Within vdW-DF3-opt2, a (101̄0) slab of Ag₂IrY₃ (P3̄m1, No. 164) (t_film = 8.6 Å) is found to have a mean density of states in a window of roughly ±0.2 eV centred on E_F of 0.742 states/eV per atom.
PtS₆SnTa (Cm, No. 8) was studied in optB86b-vdW, where its mean density of states in a window of roughly ±0.2 eV centred on E_F equals 0.413 states/eV per atom.
Within r²SCAN, AsMnS₄ (C2/m, No. 12) is found to have a mean density of states in a window of roughly ±0.2 eV centred on E_F of 0.162 states/eV per atom, a DOS spin polarization near E_F of -9.80 % and a largest atomic spin magnetic moment of 2.797 Bohr magnetons.
Within LDA, a (110) film of Pd2AuZn (about 9 Å thick, with Ag for the outermost Au) is found to have a mean density of states in a window of roughly ±0.2 eV centred on E_F of 0.263 states/eV per atom.
The (001) surface of NiTi (P21/m) (9.3 Å film) was studied in LDA, where its mean density of states in a window of roughly ±0.2 eV centred on E_F equals 0.884 states/eV per atom.
Within HSE06, the (110) surface of Sc2ZnGa (Fm-3m) (7.0 Å film) is found to have a mean density of states in a window of roughly ±0.2 eV centred on E_F of 0.558 states/eV per atom.
A (100) slab of In₂Te (Cmcm, No. 63) (t_film = 8.7 Å) was studied in LDA, where its mean density of states in a window of roughly ±0.2 eV centred on E_F equals 0.387 states/eV per atom.
Within SG4, a (010) slab of Sc₃SiTe₂ (C2/m, No. 12) (t_film = 12.0 Å) is found to have a mean density of states in a window of roughly ±0.2 eV centred on E_F of 0.622 states/eV per atom.
Within HISS, a (010) film of Co2Pt2NiAl (about 7 Å thick (on the ordered crystal's own axes), with Fe for the outermost Al) is found to have a mean density of states in a window of roughly ±0.2 eV centred on E_F of 0.249 states/eV per atom, a DOS spin polarization near E_F of -5.09 % and a largest atomic spin magnetic moment of 3.484 Bohr magnetons.
Within r2SCAN+rVV10, Ti6Pb2O (P-3m1) is found to have a mean density of states in a window of roughly ±0.2 eV centred on E_F of 0.856 states/eV per atom.
Within LDA, OZr₂ (P4₂/mnm, No. 136) is found to have a mean density of states in a window of roughly ±0.2 eV centred on E_F of 0.528 states/eV per atom.
AsAuN₂Ti₄ (P6̄m2, No. 187) was studied in rev-vdW-DF2, where its mean density of states in a window of roughly ±0.2 eV centred on E_F equals 0.472 states/eV per atom.
A (101) slab of Ag₂Au₄Ca (I4/mmm, No. 139) (t_film = 12.8 Å) was studied in HISS, where its mean density of states in a window of roughly ±0.2 eV centred on E_F equals 0.242 states/eV per atom.
Within GGA-PBEsol, the (100) surface of Sn5As4P (I4/mmm) (8.0 Å film) (remark: doubtful) is found to have a mean density of states in a window of roughly ±0.2 eV centred on E_F of 0.602 states/eV per atom.
Within GGA-PBEsol, FeNaP (P4/nmm, No. 129) is found to have a mean density of states in a window of roughly ±0.2 eV centred on E_F of 0.401 states/eV per atom, a shear modulus (VRH average) of 42.31 GPa, a modulus of elasticity (Hill average) of 101.0 GPa, an elastic stiffness constant C11 of 161.9 GPa, an elastic stiffness constant C12 of 57.57 GPa and an elastic stiffness constant C13 of 28.00 GPa.
A (112̄0) slab of HfInSe₂ (R3m, No. 160) (t_film = 7.2 Å) was studied in GGA-PBEsol, where its mean density of states in a window of roughly ±0.2 eV centred on E_F equals 0.494 states/eV per atom.